compound & symmetry & method & result \\
\hline
cubic Ba$_2$TiIrO$_6$ & Fm-3m, #225 & r2SCAN & highest NQR line (O) 1.73 MHz \\
W6Mo2Cr & Fmmm & r2SCAN & unscreened plasma energy of free electrons 6.88 eV; least unscreened plasma energy over polarisations 6.59 eV; lowest plasmon 10.71 eV; sunlight absorbed by an opaque piece 37 %; daylight through a 10 nm film 16 %; width of hyperbolic range 0.00 eV \\
trigonal NaCuCdS$_2$ & P3m1, #156 & r2SCAN & mean Bader basin volume (Na) 9.1 Å³; mean Bader basin volume (Cu) 16.0 Å³; mean Bader basin volume (Cd) 19.2 Å³; mean Bader basin volume (S) 27.9 Å³ \\
tetragonal CuHg$_2$GaSe$_4$ & I-42m, #121 & HSE06 + spin-orbit coupling & hole mass in the heaviest direction 0.76 m_e; hole density of states mass 0.43 m_e; effective density of valence states at 300 K 7e+18 per cm³ \\